* rutile CrO2 in P4_2/mnm, #136: vdW-DF2 longitudinal sound speed cl 8.80 km s⁻¹, speed of sound (shear) 4.86 km s⁻¹, characteristic Debye temperature Θ 734 K
* ZnIn2Te4 in I-4, #82: B3LYP a 6.357 angstrom, c lattice constant 12.782 angstrom; vs measured: a = 6.122, c = 12.24 Å (defect chalcopyrite, 298 K)